Simulation summary

lithium iron oxide (Li7Fe5O12) [C2] was studied in r2SCAN+U shifted to the HSE06 gap, where its n∞ equals 2.54, its optical permittivity ε_opt equals 6.43, its optical constant n at 589 nm equals 2.91, its Δn (long-wavelength limit) equals 0.308, its optical anisotropy Δn (589 nm) equals 0.533 and its photon energy hν at the 1 per micron onset of direct absorption equals 1.69 eV.

CaPdGa3 [I4mm] was studied in r2SCAN, where its formation enthalpy equals -0.6 eV/atom.

H1 Mo1 Na1 O5 Zn1 [Pnma] was studied in r2SCAN, where its effective mass of electrons along the crystallographic a axis equals 2.4 m_0, its electron m* (∥ c) equals 2.6 m_0 and its effective mass of electrons along the crystallographic b axis equals 2.6 m_0.

Cu3 O6 Se1 [Cmcm] was studied in r2SCAN+U, where its Se-site Vzz equals -7.02 ×10²¹ V/m² and its Se-site field-gradient asymmetry parameter equals 0.57.

Within r2SCAN, CaAgGa intermetallic [P-6m2] is found to have a Drude plasma energy ħΩ_p of 5.57 eV, an rms Fermi velocity ⟨v_F²⟩^(1/2) of 7.56 ×10⁵ m/s, a resistivity–mean free path product (ρλ) of 12.8 ×10⁻¹⁶ Ω m², a smallest intraband plasma frequency of 5.38 eV, a largest principal plasma frequency of 5.94 eV and a ρ0λ along the best axis of 12.4 ×10⁻¹⁶ Ω m².

Ba1 N2 O1 U1 [P4/mmm] was studied in r2SCAN, where its effective mass of conduction electrons within the a–b plane equals 15 m_0 and its electron m* (∥ c) equals 12 m_0.

Within r2SCAN, LaSc2Zr intermetallic [R3m] is found to have a reflectance at a wavelength of 450 nm of 63 %, a reflectance at a wavelength of 550 nm of 62 %, a reflectance at a wavelength of 633 nm of 62 % and a reflectance at a wavelength of 650 nm of 62 %.

Within r2SCAN, barium molybdenum hydride (BaMo2H8) [Cm] is found to have a ⟨q_Bader⟩(Ba) of 1.50 e, a ⟨q_Bader⟩(Mo) of 0.97 e and a ⟨q_Bader⟩(H) of -0.43 e.

Within r2SCAN shifted to the HSE06 gap, sodium strontium rhenium oxide (NaSr2ReO6) [P21/c] is found to have a refractive index (589 nm, 4° from c) of 2.19, an index of refraction at 589 nm approximately perpendicular to the bc-plane of 2.21 and an index of refraction for b-polarized light (589 nm) of 2.21.

Within r2SCAN+rVV10, UH8C14O6 [C2/m] is found to have an E_above_hull of 191 meV/atom, an E_coh per atom of 5.80 eV/atom, a calculated density of 2.63 g/cc and a formation energy E_f calculated with spin–orbit coupling (SOC) of -0.638 eV/atom.

Within r2SCAN, lutetium platinum silicide (LuPtSi) [Pnma] is found to have a Lu 5d partial density of states at the Fermi level per eV per Lu atom of 0.43, a Lu 4f partial density of states at the Fermi level per eV per Lu atom of 0.003, a Pt 5d partial density of states at the Fermi level per eV per Pt atom of 0.20 and a Si 3p partial density of states at the Fermi level per eV per Si atom of 0.30.

Within r2SCAN shifted to the HSE06 gap, ScInO3 [P63/mmc] is found to have a n∞ of 1.99, an optical permittivity ε_opt of 3.95, an optical constant n at 589 nm of 2.03, a Δn (long-wavelength limit) of 0.045, an optical anisotropy Δn (589 nm) of 0.041 and an Abbe number of 31.